First-principles data

## W2RhCo in I4/mmm, Cu substituting for Co, 1 in 8
BEEF-vdW results
DOS near E_F (about ±0.4 eV): 0.642 states/eV per atom

## HfGeSi2O8 in Immm, neutral O vacancy (next to 2 Si), 36-atom cell
hybrid DFT (HSE06) results
calculated largest spacing between adjacent energy levels near the Fermi level: 1.993 eV
calculated HOMO-LUMO energy gap ΔE_HL: 1.993 eV

## ZrLi2K2Te4 in C222, zirconium-site vanadium, on 1 of 4 sublattice sites
DFT (r2SCAN) results
cell parameter a: 6.555 Å
cell parameter along the b axis: 14.45 Å
c: 6.541 Å
mean distance between the dopant and its 4 nearest neighbours: 2.575 Å
relative variation of the volume per atom: -1.405 %

## Co5Fe, (010) surface slab, thickness ≈ 10 Å, Ni substituted for the outermost Co
vdW-DF2 results
DOS near E_F (about ±0.2 eV): 0.960 states/eV per atom
spin polarization near the Fermi level: -66.70 %
maximum atom-resolved spin moment: 2.679 μ_B

## CoSc2P in Amm2
vdW-DF3-opt2 results
atomic volume: 16.1 Å^3/atom

## BeZn2STe2 in P63mc, (10-10) surface, 6.9 Å film
DFT (PBEsol) results
surface energy per unit area: 0.29 J/m2

## Zn4Cd2S3Se3 in Cm
DFT (r2SCAN) results
mean Zn–neighbor distance (4 nearest neighbors): 2.407 Å

## Al3B5N5P3 in Cm, 2D form, 2-layer
r2SCAN+D3(BJ) results
average nearest-neighbor distance: 1.665 Å

## Ge2SbPTe6 in Pm
r2SCAN+rVV10 results
theoretical density: 6.186 g/cm3
average nearest-neighbor distance: 2.816 Å
cell parameter a: 6.922 Å
cell parameter along the b axis: 4.046 Å
c: 10.20 Å
β angle of the conventional unit cell: 90.37 deg

## ordered Hf0.5Zr0.5H2S2 in C2/m
DFT (LDA) results
Hill shear modulus: 17.05 GPa
Hill Young's modulus E_H: 42.25 GPa
highest Γ-point phonon frequency of the simulation cell: 3976 cm⁻¹
Poisson's ratio (Hill): 0.239

## ordered Zr0.25Ti0.75V2 in P3m1
DFT (PBEsol) results
DOS near E_F (about ±0.4 eV): 1.698 states/eV per atom

## HfPbO3 in R-3, (11-20) slab, film thickness 11.3 Å
DFT (r2SCAN) results
electron affinity: 2.41 eV